Within optB88-vdW//rev-vdW-DF2, an adlayer of acac on Rh(211) (1.78 nm² cell, acac: acetylacetonate) (remark: not checked against measurements) is found to have an adlayer energy of formation normalized per adsorbate, 0.6 adsorbates per nm², reference gases CH4, H2O and H2 of 3.47 eV, an adlayer energy of formation normalized per adsorbate, 1.1 adsorbates per nm², reference gases CH4, H2O and H2 of 3.43 eV, an adlayer energy of formation normalized per adsorbate, 1.7 adsorbates per nm², reference gases CH4, H2O and H2 of 3.46 eV, an adlayer energy of formation normalized per adsorbate, 2.2 adsorbates per nm², reference gases CH4, H2O and H2 of 3.44 eV, an adlayer energy of formation normalized per adsorbate, 2.8 adsorbates per nm², reference gases CH4, H2O and H2 of 3.79 eV and an adlayer energy of formation normalized per adsorbate, 3.4 adsorbates per nm², reference gases CH4, H2O and H2 of 4.07 eV.

Y at the Hf position in monoclinic HfO2 (charge -1, no free-carrier scattering, 1e20 defects/cm³, averaged over directions) was studied in HSE06 (partly with r²SCAN force constants) + T-matrix and Boltzmann transport (remark: the same calculation in r2SCAN missed its lab check on dopants that give free carriers; the defect's scattering is probably a little low; the host's anharmonic force constants fit less well than usual), where its lattice thermal conductivity κL at 300 K including only the force-constant perturbation of the defect equals 12.5 W/m-K.

a parallel bilayer of CdI2-type ZnCl2 on H-MoTe2 in AbA BcA stacking (sites lettered from the bottom, anions in capitals, strained to a common lattice) was studied in r²SCAN+rVV10 (remark: not checked against measurements), where its vdW gap d_vdW (atomic plane to atomic plane) equals 3.426 angstrom, its potential step (top vacuum minus bottom vacuum) equals 122.6 mV, its layer-breathing mode (LBM) frequency for rigid layers equals 29.9 cm⁻¹ and its interlayer charge transfer (electrons moved from the lower to the upper layer) equals -2.50 ×10¹² cm⁻².

A Ga atom (bonded to 5 O; 2.51 Å from the defect) at interstitial H (charge +1; as a hydroxyl; nearest metals Ga at 2.5 Å, Ga at 2.6 Å, Ga at 2.6 Å, In at 2.8 Å and In at 2.9 Å) in In-Ga-O in the amorphous phase (In:Ga at. ratio 2:1) was studied in LAK on r²SCAN geometries (remark: such values missed their lab check; a learned potential made the glass), where its ⁷¹Ga QCC (C_Q) equals -23.7 MHz.

Within LAK on r²SCAN geometries, an O atom (bonded to 1 In, 2 Ga and 1 Zn at 1.94 to 2.25 Å) in amorphous InGaZnO_x (In/Ga/Zn molar ratio 3/1/1) (defect-free, quenched sample 1) (remark: such values missed their lab check; a learned potential made the glass) is found to have a ¹⁷O quadrupolar coupling constant C_Q of 1.47 MHz.

Within HSE06, an O atom (bonded to 2 Al at 1.71 to 1.73 Å with an angle of 140°; 1.5 Å into the amorphous Al2O3 from the interface at the N face (000-1) of GaN) in a stack of Al2O3-on-GaN heterostructure with (0001) substrate orientation (remark: one small model of the interface; the glass has partly ordered) is found to have an IAO atomic charge of oxygen in the electronic ground state of -0.95 e.

The reaction O-H* + MoF6 → O-MoF5* + HF at a full inhibitor layer of butylphosphonic acid (bound by BuPO3H2 + OH* → PC4H10O3* + H2O; 5.4 per nm²) on a-Al2O3 with a surface OH coverage of 7.2 per nm² (1.11 nm² cell, gas at 10 Pa) was studied in transition-state theory on rev-vdW-DF2//r²SCAN+rVV10 (remark: not checked against measurements; from a constrained structure, not a true saddle; one patch of a glass that a learned potential made; the reference layer relaxed to a lower form; the slab has a lower form; with estimated vibrations), where its decadic logarithm of the rate coefficient in s⁻¹ for reaction out of the adsorbed state at 400 °C equals -30.0.

the gas-phase dissociative electron attachment e⁻ + SiEtCl → SiEt⁻ + Cl was studied in B2GP-PLYP-D3(BJ)//ωB97X-D3(BJ) (remark: not checked against measurements), where its thermochemical threshold at 0 K equals 3.67 eV.

Within PBEsol, In segregated to the coincidence interface between Mo(001) and TiN(001) (one solute atom per 0.79 nm², matched at 8:9 surface cells, rotated by 45°, TiN strained by -0.7% and -0.7%) (remark: not checked against measurements; an idealized interface, with no sites tried inside the TiN) is found to have a segregation energy at the most stable site, relative to a substitutional site in bulk Mo (negative = favorable segregation) of -1.36 eV.

Within r²SCAN+rVV10//rev-vdW-DF2, an overlayer of P atoms on the mixed Ni/Si termination of NiSi(010) (axes chosen so that b < a < c) (1.16 nm² cell) (remark: not checked against measurements) is found to have an E_f per adsorbate at 0.9 nm⁻² (average, referenced to PH3(g) and H2(g)) of -1.58 eV, an E_f per adsorbate at 3.5 nm⁻² (average, referenced to PH3(g) and H2(g)) of -1.57 eV, an E_f per adsorbate at 5.2 nm⁻² (average, referenced to PH3(g) and H2(g)) of -1.29 eV, an E_f per adsorbate at 6.9 nm⁻² (average, referenced to PH3(g) and H2(g)) of -1.07 eV, an E_f per adsorbate at 10.4 nm⁻² (average, referenced to PH3(g) and H2(g)) of -0.81 eV and an E_f per adsorbate at 13.9 nm⁻² (average, referenced to PH3(g) and H2(g)) of -0.65 eV.

Cl impurity at the coincidence interface of (110)-oriented Mo and (0001)-oriented Ru (one solute atom per 1.05 nm², matched at 15:16 surface cells, rotated by 24.7°, Ru strained by 3% and 0.9%) was studied in RPBE (remark: not checked against measurements; an idealized interface, with no sites tried inside the Ru), where its segregation energy at the most stable site, relative to a substitutional site in bulk Mo (negative = favorable segregation) equals -1.19 eV.

gaseous In(acac)3 (from the crystal with space group P21/c, 4 formula units per primitive cell, hypothetical packing copied from the Cr analogue) was studied in rev-vdW-DF2, where its molecular dipole moment equals 0.32 D and its ⟨In–O⟩ equals 2.162 angstrom.

An O monovacancy next to antisite N on the O sublattice in sinoite (Si2N2O) (charge +1, Cs symmetry, local vibrational mode: the highest of 2, an asymmetric Si-N-Si stretch) was studied in RPBE at r²SCAN's lattice (remark: its lab check passed, but had no case like this; the structure may be metastable in r2SCAN), where its ν_harm equals 1292 cm⁻¹.

gaseous MoCl2(OH)3 was studied in PBE0-D3(BJ), where its d_min(Mo-Cl), central atom to ligand equals 2.271 angstrom, its longest Mo–Cl distance from central atom to ligand equals 2.407 angstrom, its d_min(Mo-O), central atom to ligand equals 1.841 angstrom, its longest Mo–O distance from central atom to ligand equals 1.856 angstrom, its IAO partial charge of the central Mo atom equals 1.66 e and its Q_Bader of the central Mo equals 2.49 e.

gaseous Si(vinyl)4 (name: tetravinylsilane) was studied in r²SCAN-D4//ωB97X-D3(BJ) (remark: not checked against measurements), where its vertical IP equals 8.94 eV and its AIE (cation rearranges) equals 7.16 eV.

Within r²SCAN+rVV10, a free-standing (011) slab of polar orthorhombic (Pca21) ZrO2 with 8 cation layers (polar axis c, with 2 × (O replaced by 2 F) on each face per 38 Å² cell) (remark: not checked against measurements; it may have no barrier to the lower form; only metastable) is found to have an effective coordination number (ECN) in cation layer 1, counting from the positively polarised face of 5.5, an effective coordination number (ECN) in cation layer 2, counting from the positively polarised face of 6.8, an effective coordination number (ECN) in cation layer 3, counting from the positively polarised face of 6.4, an effective coordination number (ECN) in cation layer 4, counting from the positively polarised face of 6.4, an effective coordination number (ECN) in cation layer 5, counting from the positively polarised face of 6.4 and an effective coordination number (ECN) in cation layer 6, counting from the positively polarised face of 6.5.

Within PBEsol on r²SCAN geometries, the mean line of the regular O atoms 3 to 5.5 Å from the metal in the monoclinic HfO2(010) in a stack of monoclinic HfO2(010) between Mo(110) electrodes (remark: one small model of the interface) is found to have a σ(ΔEB) over atoms for O 1s (initial state) of 0.32 eV.

Within RPBE on r²SCAN+rVV10 geometries, Cs single atom on defective free-standing 1H-MoS2 monolayer with a four-atom vacancy (1 Mo + 3 neighbouring S) cut from the upper side (remark: the same calculation in r2SCAN+rVV10 missed its lab check) is found to have an Eb at the lowest-energy site, relative to the free atom (positive = bound) of 2.49 eV, a relative energy of the permeation transition state (reference: isolated atom) of 2.91 eV, a ΔE at the most stable site, relative to an adatom on the defect-free sheet of -1.10 eV and a transition-state energy of through-layer migration, adatom on the pristine layer as reference of 4.29 eV.

the gas-phase reaction ZnMe(NC4H8) → ZnMe + NC4H8 (NC4H8: pyrrolidino) was studied in a collision-limit estimate on ωB97M(2)//PBE0-D3(BJ) (remark: not checked against measurements), where its common logarithm of an upper bound on the high-pressure-limit rate constant in s⁻¹ at 200 °C equals -14.5, its common logarithm of an upper bound on the high-pressure-limit rate constant in s⁻¹ at 300 °C equals -8.7 and its common logarithm of an upper bound on the high-pressure-limit rate constant in s⁻¹ at 400 °C equals -4.7.

the gas-phase dissociation Ir(thd) → Ir + thd (thd: 2,2,6,6-tetramethyl-3,5-heptanedionato) was studied in B2GP-PLYP-D3(BJ)//ωB97X-D3(BJ) (remark: not checked against measurements; includes a large, rough spin-orbit shift), where its bond dissociation energy D_0 equals 3.50 eV.

The band of the O-H stretch of weakly hydrogen-bonded OH bonded to Si (the higher in wavenumber of 2 such; 4 modes per cell) at the reacting site after the step O-H* + MoOCl4 → O-MoOCl3* + HCl on α-cristobalite SiO2(101) with 4.9 single silanols per nm² (1.6 nm² cell) was studied in r²SCAN+rVV10 (remark: the product may have lower forms), where its average interatomic distance in the bonds that stretch equals 0.964 angstrom, its k∥ (Cartesian, interatomic, along the bond) equals 48.6 eV/Å² and its hydrogen-bond length from H to Cl or O equals 2.53 Å.

Within transition-state theory on r²SCAN+rVV10, one He atom in amorphous SiOCN with 11% H (modelled as Si40O40N18C10H14) (remark: not checked against measurements; the glass is a bond-switching model; uncertain by an order of magnitude or more; a real film may be far more permeable) is found to have a log₁₀[P/(mol m⁻¹ s⁻¹ Pa⁻¹)] for the dilute gas at 25 °C, 5-cell median of -17.2, a log₁₀[P/(mol m⁻¹ s⁻¹ Pa⁻¹)] for the dilute gas at 200 °C, 5-cell median of -15.7 and a log₁₀[P/(mol m⁻¹ s⁻¹ Pa⁻¹)] for the dilute gas at 400 °C, 5-cell median of -14.9.

Al0.67Sc0.33N (wurtzite), B content 8.33% of cation sites ((0001) film at +3% biaxial strain, one quasi-random Al28Sc16B4N48 cell) was studied in r²SCAN+rVV10, where its volume per cation equals 22.80 Å^3, its c/a equals 1.410, its internal parameter u averaged over the cell equals 0.4212 and its mean in-plane stress (tensile positive) equals 7.6 GPa.

Within PBEsol, Si substituting for Mo at the Σ9 (114)[1-10] symmetric tilt grain boundary in bcc Mo (one Si atom per 0.21 nm² of boundary, pulled along its normal at 0 K with the lateral lattice held, 36-site bicrystal 4.5 Å across at its narrowest with boundaries 14 Å apart) (remark: not checked against measurements; usually a few % past an instability) is found to have an ideal strength in tension, taken as the highest normal stress of 27.4 GPa.